Calculated properties

Crystal	Space group	Functional	Result
TlBaVS4	P21/m	r²SCAN+rVV10	n(Tl 6s) per atom summed over filled states 1.9; thallium 6s band centre (filled states only, valence band top at zero) -3.66 eV; n(Tl 6p) per atom summed over filled states 0.9; n(Ba 5p) per atom summed over filled states 6.0; barium 5p band centre (filled states only, valence band top at zero) -11.94 eV; n(V 3d) per atom summed over filled states 3.8
SrNiIrAl5	Imm2	DFT (r2SCAN)	ρλ along the worst axis 22.1 ×10⁻¹⁶ Ω m²
NbPt6Ag	P4/mmm	DFT (r2SCAN)	ρλ along the worst axis 13.5 ×10⁻¹⁶ Ω m²
Rb5AgAs2	P63/mmc	r²SCAN+rVV10	CBM effective mass 0.24 m0